DFT results

- orthorhombic Ir5Ti4V (Pmmm): r²SCAN magnetic moment 0.04 Bohr magnetons per atom
- monoclinic Ba2Cu2PuSe5 (C2/m): r²SCAN+rVV10 effective electron mass in the b direction 7.1 m0, conduction-band effective mass at 10° from the c axis 25 m0
- orthorhombic S3SrTe (P2_12_12_1): r²SCAN+rVV10 energy spacing of the two uppermost valence bands 0.22 eV
- tetragonal HgIn4Zr5 (P4/mmm): r²SCAN Zr 4d contribution to N(E_F) in states per eV per Zr atom 0.96, Hg 5d contribution to N(E_F) in states per eV per Hg atom 0.033, In 5s contribution to N(E_F) in states per eV per In atom 0.025, In 5p contribution to N(E_F) in states per eV per In atom 0.16